Simulation summary

CC(O)CCHO* + O* → CC(O)CCO* + OH* step on the (100) surface of Ir by optB88-vdW//rev-vdW-DF2 (remark: the same calculation in rev-vdW-DF2 missed its lab check; a much lower path may exist) → activation barrier from the separately adsorbed reactants 1.40 eV
step Ru(CH2CHCHCH2)(CO)3* + O* → Ru(CO)3* + CH2CHCHCH2O* on Ru(0001) with a preadsorbed O coverage of 10.1 nm⁻², 1.59 nm² of surface per periodic cell by r2SCAN+rVV10//rev-vdW-DF2 (remark: the same calculation in rev-vdW-DF2 missed its lab check on clean surfaces' barriers; a ligand is bound by another atom than usual; the barrier may be too low, as DFT didn't follow the whole path; a lower path may have been missed; only an estimate, as no saddle converged) → activation barrier from the separately adsorbed reactants 2.53 eV
the reaction HI* + O* → OH* + I* on Mo(110) precovered with 10.7 O per nm², 1.12 nm² cell by rev-vdW-DF2 (remark: this method missed its lab check on clean surfaces' barriers; the layer has a lower arrangement that the search missed) → activation barrier from the separately adsorbed reactants 0.70 eV, reverse activation barrier from the separately adsorbed products 1.94 eV, energy of the transition state less that on the clean surface, both relative to the gas 1.14 eV
reaction Rh(cod)* + O* → Rh(cyclo[CH2CH2CHCHCH2CHCHCH])* + OH* on Rh(100), cod: 1,5-cyclooctadiene by rev-vdW-DF2 (remark: this method missed its lab check) → activation barrier from the separately adsorbed reactants 1.09 eV